Simulation summary

Q: What does revPBE give for AlCs2H6Li [Fm-3m, No. 225]?
A: The hole eff. mass (directional harmonic avg.) is 0.876 mₑ.

Task: estimate the PBEsol result for LiInO2 [R-3m] (remark: doubtful).
Answer: hole eff. mass (directional harmonic avg.) 1.115 mₑ

Q: What does PBE give for MgZnAl4O8 [F-43m] (+2.25% biaxial strain in the (001) plane)?
A: The hole eff. mass (directional harmonic avg.) is 1.196 mₑ, the strain energy is 7.218 meV atom⁻¹ and the direction-averaged in-plane stress σip (positive for tension) is 5.316 GPa.

Task: estimate the r2SCAN+D3(BJ) result for AlInO6Zn3 [R3m, No. 160].
Answer: hole eff. mass (directional harmonic avg.) 1.178 mₑ